Calculated properties

AlAgLu in P-62m | r2SCAN | K$_0$: 91 GPa
Mo$_2$GaCsO$_8$ in P-3 | r2SCAN | K$_0$: 17 GPa
Mo5GeB2H in I4/mcm | r2SCAN | K$_0$: 265 GPa
Pb$_4$PtNa$_2$ in P4/mmm | r2SCAN | K$_0$: 37 GPa
Si$_{16}$Sb$_8$As$_{30}$Te$_9$ in P-3 | r2SCAN+rVV10 | K$_0$: 32 GPa
Pb$_2$Ti$_2$C in P6$_3$/mmc | r2SCAN | K$_0$: 70 GPa
Pd3Cd in I4/mmm, no spin | r2SCAN | K$_0$: 153 GPa
OsTaGe in Pnma | r2SCAN | K$_0$: 255 GPa
ZrGeP in P4/nmm | r2SCAN | K$_0$: 125 GPa
Au$_2$Cu$_3$Na$_5$O$_{10}$ in P-1 | r2SCAN+rVV10 | K$_0$: 78 GPa
OsSbTe in P2$_1$/c | r2SCAN+rVV10 | K$_0$: 137 GPa
Fe2VSi in Fm-3m | PBE | K$_0$: 231 GPa